Calculated properties

Compound, Symmetry, Case, Method, Remark, E_form [eV]
tetragonal TiZr2HfO8, "I-4, No. 82", "neutral Hf vacancy, 48-atom cell, from the pure elements", r2SCAN+D3(BJ)-ATM, -, 17.41
Al2SbBi, Pm, "neutral Sb-on-Al antisite (site 6 of 6), 24-atom cell, from the pure elements", DFT (PBEsol), doubtful, 1.25
tetragonal InSc3N4, "I4/mmm, No. 139", "neutral In vacancy, 32-atom cell, from the pure elements", DFT (PBEsol), -, 4.65
cubic Co4AlLiSe8, "F-43m, No. 216", "neutral Se vacancy (next to 1 Al and 3 Co), 28-atom cell, from the pure elements", MACE-MPA-0 (machine-learned potential), -, 2.78
tetragonal In6P3As2Sb, "P-4m2, No. 115", "neutral Sb-on-As antisite defect, 24-atom cell, from the pure elements", DFT (PBEsol), doubtful, 0.46
tetragonal MoWSi4, "P4/mmm, No. 123", "neutral Si vacancy (next to 1 Mo, 5 Si and 4 W), 24-atom cell, from the pure elements", WC, doubtful: it includes the strain energy of another functional's geometry, 3.03
rock-salt TiN, "Fm-3m, No. 225", "neutral N vacancy, 32-atom cell, N-rich", DFT (PBEsol), doubtful, 2.94
orthorhombic CsSi, "Cmcm, No. 63", "neutral Cs vacancy, 36-atom cell, Cs-rich", PET-OMat-S (machine-learned potential), -, 0.63
trigonal ZrSc, "P3m1, No. 156", "neutral Sc vacancy (site 2 of 5), 40-atom cell, Sc-rich", rSCAN, doubtful: it includes the strain energy of another functional's geometry, 2.40
monoclinic AlGa4YN6, "Cm, No. 8", "neutral Ga vacancy (site 2 of 2), 36-atom cell, from the pure elements", PET-OMat-S (machine-learned potential), -, 7.17
MnPdAs, P31m, "neutral Mn-on-As antisite (next to 6 Mn and 3 Pd), 27-atom cell, from the pure elements", DFT (PBE), -, 2.00
rhombohedral YLaO3, "R32, No. 155", "neutral O vacancy (site 1 of 2), 40-atom cell, from the pure elements", r2SCAN meta-GGA, -, 7.02
pyrite-type RuO2, -, "neutral N at an interstitial site, 24-atom cell, O-rich", r2SCAN meta-GGA, doubtful: it includes the strain energy of another functional's geometry, 5.77
InGaAl2Se6, R3, "neutral Se vacancy (site 1 of 2), 30-atom cell, from the pure elements", PET-OMAD-S+D3(BJ) (machine-learned potential), -, 2.35
rhombohedral ScNaNCl, "R3m, No. 160", "neutral Sc-on-Na antisite defect, 52-atom cell, from the pure elements", DFT-LDA, doubtful: it includes the strain energy of another functional's geometry, 0.23
trigonal In3PAs2, "P3m1, No. 156", "neutral As-on-In antisite defect (next to 3 As and 1 P), 24-atom cell, from the pure elements", DFT (PBE), doubtful, 1.49
galena (PbS), "Fm-3m, No. 225", "neutral F at an interstitial site, 32-atom cell, S-rich", SevenNet-0 (machine-learned potential), -, -2.29
monoclinic GeSi2O6, "C2, No. 5", "neutral Si vacancy, 36-atom cell, from the pure elements", DFT (PBE), doubtful, 15.36
rhombohedral Cd5S3Se2, "R3m, No. 160", "neutral Cd vacancy (site 5 of 5), 30-atom cell, from the pure elements", PBE+D4, doubtful: it includes the strain energy of another functional's geometry, 3.97
rhombohedral Ga2CS, "R3m, No. 160", "neutral Ga vacancy (4-fold site), 28-atom cell, from the pure elements", DFT (PBEsol), -, 3.11
WMoB4, P-3m1, "neutral Mo vacancy, 48-atom cell, from the pure elements", DFT (PBEsol), -, 3.32
hexagonal TaHfN2, "P-6m2, No. 187", "neutral interstitial N, 36-atom cell, from the pure elements", DFT (PBEsol), doubtful: two programs disagree under PBEsol, 3.51
YScInN3, P3m1, "neutral In-on-Sc antisite (site 1 of 2), 36-atom cell, from the pure elements", DFT-LDA, doubtful: it includes the strain energy of another functional's geometry, 4.67
trigonal Mo2SSe3, "P3m1, No. 156", "neutral H at an interstitial site, 24-atom cell, from the pure elements", DFT-LDA, doubtful: it includes the strain energy of another functional's geometry, 0.72